Computed values

Task: estimate the HSE06 on r²SCAN geometries result for ZnO in P63mc (wurtzite structure, under a constant hydrostatic tension of 2 GPa, in tension along [2-1-10], other stresses relaxed, stress and strain counted from the hydrostatic state) (remark: not checked against measurements).
Answer: ideal tensile strength (ITS) estimate at the critical strain from r2SCAN 19.9 GPa

Task: estimate the r2SCAN result for cubic ZnS in F-43m (under uniaxial tension along [110], all other stress components relaxed) (remark: this method missed its lab check).
Answer: ideal strength in tension (first peak of the true stress vs. strain curve) 11.9 GPa and σ_ideal/E 0.120

Task: estimate the RPBE result for CuI in F-43m (in tension along [110], other stresses relaxed) (remark: the same calculation in r2SCAN missed its lab check; in r2SCAN an instability sets in before the peak).
Answer: ideal strength in tension (first peak of the true stress vs. strain curve) 3.36 GPa

Q: What does PBEsol give for hexagonal Co in P6_3/mmc (under uniaxial tension along [0001], all other stress components relaxed) (remark: this method missed its lab check; in PBEsol an instability sets in before the peak)?
A: The ideal strength in tension (first peak of the true stress vs. strain curve) is 40.8 GPa and the σ_ideal/E is 0.099.

Task: estimate the RPBE result for an ordered alloy with Al substituting for 1 of 8 Ti atoms in TiN in Fm-3m (neutral Ti7AlN8 cell of symmetry Fm-3m, in tension along [100], other stresses relaxed) (remark: not checked against measurements; earlier instabilities weren't tested; the pure host has one before its peak).
Answer: ideal strength in tension (first peak of the true stress vs. strain curve) 27.6 GPa, engineering strain at the peak of the tensile stress–strain curve 15 % and ideal tensile strength change (σ_alloy − σ_host)/σ_host -2.7 %

Task: estimate the RPBE result for a substitutional magnesium impurity at the Σ5 (210)[001] symmetric tilt grain boundary in face-centered cubic copper (0.14 nm² of boundary per Mg atom, tensile test along the boundary normal at T = 0 K, in-plane lattice constants held fixed, 30-site bicrystal, shortest in-plane dimension 3.6 Å, boundary separation 12 Å) (remark: not checked against measurements; usually a few % past an instability).
Answer: ideal tensile strength σ_max (peak normal stress) 10.8 GPa

Task: estimate the RPBE result for perfect-lattice fcc Au (pulled normal to (111) at 0 K with the lateral lattice held and no shear, in its smallest cell, which allows no slip) (remark: not checked against measurements).
Answer: ideal tensile strength σ_max (peak normal stress) 9.9 GPa

Task: estimate the RPBE result for orthorhombic NiAl3 in Pnma (cementite structure with lattice parameters c < a < b, uniaxial tensile stress in the [001] direction, transverse stresses relaxed) (remark: the same calculation in r2SCAN missed its lab check).
Answer: ideal strength in tension (first peak of the true stress vs. strain curve) 8.75 GPa